ZrVAg [P4/nmm], (101) surface, 11.8 Å film by MS-B86bl => theoretical energy gap 0.00 eV
tetragonal magnesium rhodium silicide Mg₂Rh₂Si [#127], (100) face, 6.1 Å film by HSE => theoretical energy gap 0.00 eV
tetragonal intermetallic Mn₂CoAl [#99], (110) face, 8.0 Å film by PBEsol+DMFT => theoretical energy gap 0.00 eV
orthorhombic potassium sodium palladium selenide KNaPdSe₂ [#36], (110) face, 3.6 Å film by HISS => theoretical energy gap 1.94 eV
trigonal intermetallic Pd₇Cu₄Ga [#164] by HISS => theoretical energy gap 0.00 eV
orthorhombic intermetallic VPd₂ [#71] by r²SCAN => theoretical energy gap 0.00 eV
zinc-blende germanium carbide [#216] by LDA => theoretical energy gap 1.58 eV
monoclinic HfTeSe₄ [#10], free-standing 2D crystal, 1 layer by HSE06+D3(BJ) => theoretical energy gap 1.49 eV
SrOsO3 [C2/m], (001) surface, 12.3 Å film by r2SCAN+rVV10 (remark: doubtful: the gap is so narrow that the bands may be crossed or inverted) => theoretical energy gap 0.14 eV
Sr2In2O5 [C2/m] by GW (G0W0@PBE) => theoretical energy gap 2.76 eV
calcium lanthanum sulfide CaLaS₂, film with its surfaces parallel to the (110) planes, about 12 Å thick ({100} on the underlying cubic axes), with Sr for the outermost Ca by HSE => theoretical energy gap 0.00 eV
orthorhombic intermetallic IrRh₂In₃ [#65], (010) face, 19.7 Å film by HSE => theoretical energy gap 0.00 eV